Computed values

We ran hybrid DFT (HSE06) on UPSe (space group P4/nmm, #129) (+0.8% [001] uniaxial strain) and found that its density of states within about 0.2 eV of the Fermi energy is 0.269 states/eV per atom, its spin polarization P close to the Fermi level is 31.13 %, its largest local magnetic moment (spin contribution) is 2.001 μ_B, its total energy per atom referenced to zero strain is 0.443 meV/atom and its uniaxial stress (tension positive) is 0.727 GPa. Experiment gives unstrained UPSe (ZrSiS type, P4/nmm) an ordered moment of 1.4 μB (for U). We ran hybrid DFT (HSE06) on GaIrSrO6 (space group P312, #149) (remark: doubtful: it includes the strain energy of another functional's geometry) and found that its E_form is -1.33 eV per atom.